r2SCAN on HSE06 geometries gives a defect pair of a titanium-on-zirconium substitution and a carbon-on-oxygen substitution (TiZr–CO) in monoclinic ZrO2 (P21/c) (charge +1, spin 1/2, on the O site with 3 Zr at a mean 2.09 Å, about C1 symmetry, nucleus: Zr with 7 O at 2.03 to 2.38 Å, 3.16 Å from the atom with the most spin) (remark: hardly checked against measurements for such a metal; this charge is never the stable one; the isotropic part is numerically unsure by about 3 MHz; the isotropic part lacks core polarization; in a test radical the isotropic part was over 25% off the all-electron value) an isotropic hyperfine parameter a for zirconium-91 of -9.38 MHz.